{"formula": "single Cu adatom on Cu(100) at +1.5% biaxial strain", "xc": "transition-state theory on r²SCAN+rVV10", "remark": "not checked against measurements; the prefactor is assumed, and may be tenfold off", "rate per path of exchange with a surface atom (25 °C) [s⁻¹]": 0.57, "rate per path of exchange with a surface atom (100 °C) [s⁻¹]": 220, "rate per path of exchange with a surface atom (250 °C) [s⁻¹]": 190000, "rate per path of exchange with a surface atom (400 °C) [s⁻¹]": 7.9e+06}
{"formula": "single Mo adatom on the Ag(100) surface", "xc": "transition-state theory on r²SCAN+rVV10", "remark": "this method missed its lab check on barriers; the prefactor is assumed, and may be tenfold off", "rate per path of exchange with a surface atom (25 °C) [s⁻¹]": 17, "rate per path of exchange with a surface atom (100 °C) [s⁻¹]": 3100, "rate per path of exchange with a surface atom (250 °C) [s⁻¹]": 1.1e+06, "rate per path of exchange with a surface atom (400 °C) [s⁻¹]": 3e+07}
{"formula": "a single Cu adatom on one layer of pseudomorphic Ru on Mo(110)", "xc": "transition-state theory on RPBE with r²SCAN+rVV10's prefactor", "remark": "not checked against measurements; the added element's arrangement is assumed; the prefactor is assumed, and may be tenfold off", "rate per path of exchange with a surface atom (25 °C) [s⁻¹]": 0.00031, "rate per path of exchange with a surface atom (100 °C) [s⁻¹]": 0.53, "rate per path of exchange with a surface atom (250 °C) [s⁻¹]": 2600, "rate per path of exchange with a surface atom (400 °C) [s⁻¹]": 290000}
{"formula": "single Ru adatom on a 1-ML pseudomorphic Ag overlayer on W(110)", "xc": "transition-state theory on PBEsol with r²SCAN+rVV10's prefactor", "remark": "not checked against measurements; the clean slab's structure differs between functionals; the added element's arrangement is assumed; the prefactor is assumed, and may be tenfold off", "rate per path of exchange with a surface atom (25 °C) [s⁻¹]": 0.016, "rate per path of exchange with a surface atom (100 °C) [s⁻¹]": 11, "rate per path of exchange with a surface atom (250 °C) [s⁻¹]": 19000, "rate per path of exchange with a surface atom (400 °C) [s⁻¹]": 1.2e+06}
{"formula": "a single W adatom on one layer of pseudomorphic Au on Ru(0001)", "xc": "transition-state theory on PBEsol with r²SCAN+rVV10's prefactor", "remark": "not checked against measurements; the adatom is metastable, as it's lower once it enters or rearranges the surface; functionals disagree on its spin; the added element's arrangement is assumed; the prefactor is assumed, and may be tenfold off", "rate per path of exchange with a surface atom (25 °C) [s⁻¹]": 34000, "rate per path of exchange with a surface atom (100 °C) [s⁻¹]": 1.3e+06, "rate per path of exchange with a surface atom (250 °C) [s⁻¹]": 8.1e+07, "rate per path of exchange with a surface atom (400 °C) [s⁻¹]": 8e+08}
{"formula": "a single Ru adatom on Ta(110) with Zn in a quarter of its top layer", "xc": "transition-state theory on RPBE with r²SCAN+rVV10's prefactor", "remark": "not checked against measurements; the added element's arrangement is assumed; the prefactor is assumed, and may be tenfold off", "rate per path of exchange with a surface atom (25 °C) [s⁻¹]": 0.40, "rate per path of exchange with a surface atom (100 °C) [s⁻¹]": 160, "rate per path of exchange with a surface atom (250 °C) [s⁻¹]": 140000, "rate per path of exchange with a surface atom (400 °C) [s⁻¹]": 6.3e+06}